PET-OMAD-S (machine-learned potential) predicts that In4AlP2As3 (space group Cm) has a ΘD (elastic) of 271.1 K.

HSE06 predicts that the Ti3Nb2C2N3(1 1 0) surface (space group I4/mmm) (8.6 Å thin film) has a work function of 2.99 eV.

r2SCAN+SOC gives Zr6N6Te2S (space group P-31m) (remark: doubtful: the cell and its end members may not have kept one structure) a mixing energy relative to Zr2N2Te and Zr2N2S in the P-3m1 structure of 39.29 meV atom⁻¹.

HSE06 predicts that Mg2CdSe3 (space group Cc) has a calculated Eg of 2.85 eV.

r2SCAN predicts that a neutral Te interstitial in Cd3ZnSTe3 (space group R3m) (32-atom cell, from the pure elements) has an energy of formation of 1.68 eV.

r2SCAN predicts that Ni4CuRhAl8 (space group Cmmm) has a N(E) within ~0.4 eV of EF of 0.674 states/eV per atom and a mixing energy relative to Ni2CuAl4 and Ni2RhAl4 in the I4/mmm structure of 15.86 meV atom⁻¹.

r2SCAN+SOC gives La2Pd4ZnHg3 (space group C222) a N(E) within ~0.4 eV of EF of 0.499 states/eV per atom.

r2SCAN predicts that the half-Heusler ScNiSb(1 1 0) surface (8.5 Å thin film) has a surface energy of 1.51 J/m^2.